Computed values

When monoclinic Cd4SiSe6 [No. 9] is calculated with HSE, the computed minimum vertical gap between the valence and conduction bands is 1.79 eV and the computed Eg^SOC is 1.75 eV. In experiments on it, the band gap is 1.74 eV (single crystal, direct, photocurrent quantum yield spectra) and the band gap is 1.95 eV (monoclinic).
When orthorhombic TlCuZrSe3 [No. 63] is calculated with HSE, the computed minimum vertical gap between the valence and conduction bands is 1.09 eV, the computed Eg^SOC is 0.99 eV and the computed direct band gap with SOC is 1.04 eV.
We ran HSE on monoclinic Tl2PtBr4Cl2 [No. 12] and found that its computed minimum vertical gap between the valence and conduction bands is 2.16 eV, its computed Eg^SOC is 1.98 eV and its computed direct band gap with SOC is 2.15 eV.
We ran HSE on M'-fergusonite HoTaO4 (remark: 4f levels left out) and found that its computed minimum vertical gap between the valence and conduction bands is 6.13 eV, its computed Eg^SOC is 5.64 eV and its computed direct band gap with SOC is 6.05 eV.
We ran HSE on Ba2SrGe12O27 [C2] and found that its computed minimum vertical gap between the valence and conduction bands is 5.20 eV and its computed Eg^SOC is 5.20 eV.
When tetragonal Mg2Cd3TeS4 [No. 119] is calculated with HSE, the computed minimum vertical gap between the valence and conduction bands is 1.91 eV, the computed Eg^SOC is 1.68 eV and the computed direct band gap with SOC is 1.68 eV.
When monoclinic FrHBr2 [No. 15] is calculated with HSE, the computed minimum vertical gap between the valence and conduction bands is 5.58 eV, the computed Eg^SOC is 5.41 eV and the computed direct band gap with SOC is 5.41 eV.
We ran HSE on triclinic CaAg3Cl6 [No. 2] and found that its computed minimum vertical gap between the valence and conduction bands is 0.80 eV.